Within r²SCAN+rVV10, a surface O atom (bonded to H and Hf, and to Ru of the adsorbate; accepting an H bond from O; 0.1 Å above the adsorbate-free surface's top heavy atom) beside intact adsorbed RuO4 on hydroxylated (-111) face of monoclinic-phase HfO2 bearing 2.3 terminal and 2.3 bridging OH groups per square nanometer (coverage 0.76 per nm²) is found to have an O-H bond distance of 0.96 Å, an O-Hf bond distance of 2.08 Å, a distance from surface O to the bonded Ru atom of the adsorbate of 2.30 Å and a H···acceptor distance of the hydrogen bond accepted from O of 2.20 Å.
Within r²SCAN+rVV10, a surface O atom (bonded to H and Si, and to Hf of the adsorbate; 3.3 Å below the adsorbate-free surface's top heavy atom) beside intact adsorbed HfBr4 on (101)-oriented α-cristobalite SiO2 with surface concentrations of 2.4 × 10¹⁴ OSi(CH3)3/cm² and 2.4 × 10¹⁴ OH/cm² (coverage 0.61 per nm²) (remark: one of several forms of this termination) is found to have an O-H bond distance of 0.97 Å, an O-Si bond distance of 1.69 Å and a distance from surface O to the bonded Hf atom of the adsorbate of 2.29 Å.
An O atom (bonded to H and O, and to Si of the surface) of intact adsorbed H2O2 on bare Si(100) slab with p(2×2) dimer buckling (coverage 0.85 per nm²) was studied in r²SCAN+rVV10 (remark: at best metastable, as a reacted form is lower), where its O-H bond distance equals 0.99 Å, its O-O bond distance equals 1.46 Å, its oxygen–silicon bond distance to the surface equals 1.92 Å and its height relative to the topmost heavy atom of the surface before adsorption equals 1.2 Å.
Within r²SCAN+rVV10, a surface O atom (bonded to H and Al, and to Nb of the adsorbate; donating 2 H bonds to O; 0.4 Å above the adsorbate-free surface's top heavy atom) beside intact adsorbed NbF5 on hydroxylated α-Al2O3(0001), with 15.3 bridging OH per nm² (coverage 0.73 per nm²) (remark: a bond of the surface opens) is found to have an O-H bond distance of 1.00 Å, an O-Al bond distance of 1.96 Å, a distance from surface O to the bonded Nb atom of the adsorbate of 2.12 Å and a shortest donated H-bond distance d(H···O) of 1.89 Å.
Within r²SCAN+rVV10, an O atom (in Cl2HHfO; bonded to H and Hf, and to Zr of the surface) of the adsorbed product of the step O-HfCl3* + H2O → O-HfCl2(OH)* + HCl (earlier: HfCl4 binds at O-H and loses Cl as HCl) on (-111)-oriented monoclinic ZrO2 after surface hydroxylation (4.5 × 10¹⁴ OH/cm² in bridging sites) (coverage 0.75 per nm²) (remark: the product may have lower forms) is found to have an O-H bond distance of 0.97 Å, an O-Hf bond distance of 2.17 Å, an oxygen–zirconium bond distance to the surface of 2.18 Å and a height relative to the topmost heavy atom of the surface before adsorption of 0.9 Å.
An O atom (bonded to H and C) of intact adsorbed acetic acid on pristine rhodium (111) substrate (coverage 1.01 per nm²) was studied in r²SCAN+rVV10, where its O-H bond distance equals 1.01 Å, its O-C bond distance equals 1.31 Å and its height relative to the topmost heavy atom of the surface before adsorption equals 3.0 Å.
An O atom (bonded to H and C, and to Ru of the surface; donating an H bond to O) of intact adsorbed tBuOH on Ru(0001) with one hcp-bound O atom per four top-layer Ru atoms (2×2 periodicity) (coverage 0.99 per nm²) was studied in r²SCAN+rVV10, where its O-H bond distance equals 0.97 Å, its O-C bond distance equals 1.48 Å, its oxygen–ruthenium bond distance to the surface equals 2.23 Å, its H···O distance as donor D in D–H···O equals 2.01 Å and its height relative to the topmost heavy atom of the surface before adsorption equals 1.0 Å.
An O atom (bonded to H and C; donating an H bond to O) of intact adsorbed acetylacetone (enol) on bare CoSi2(111), ending in a Si-Co-Si trilayer (coverage 0.91 per nm²) was studied in r²SCAN+rVV10, where its O-H bond distance equals 1.01 Å, its O-C bond distance equals 1.30 Å, its H···O distance as donor D in D–H···O equals 1.58 Å and its height relative to the topmost heavy atom of the surface before adsorption equals 2.8 Å.
Within r²SCAN+rVV10, a surface O atom (bonded to H and Zn, and to Hf of the adsorbate; donating an H bond to O; 0.6 Å above the adsorbate-free surface's top heavy atom) beside the adsorbed product of the step O-H* + HfCl4 → O-HfCl3* + HCl on hydroxylated wurtzite ZnO(0001), with 5.6 bridging OH per nm² (coverage 0.92 per nm²) (remark: the slab has an unscreened polarization field; the product may have lower forms) is found to have an O-H bond distance of 1.07 Å, an O-Zn bond distance of 1.97 Å, a distance from surface O to the bonded Hf atom of the adsorbate of 1.99 Å and a H···O distance as donor D in D–H···O of 1.41 Å.